DFT results

amorphous InGaZnO4 cooled from the melt at 270 K/ps, O atom (bonded to 2 In and 1 Ga; 1.64 Å from the defect) at interstitial H (charge -1; as a hydroxyl; nearest metals Ga at 2.5 Å, Ga at 2.6 Å, Zn at 2.6 Å, In at 2.7 Å and Ga at 2.8 Å) by HSE06 on r2SCAN geometries (remark: such values missed their lab check; a learned potential made the glass; it may ionize in a larger cell; metals trap two of the electrons, and in HSE06 such forms are almost never as stable as charge +1; includes a lasting rearrangement of the glass) -> quadrupole coupling C_Q of ¹⁷O -3.60 MHz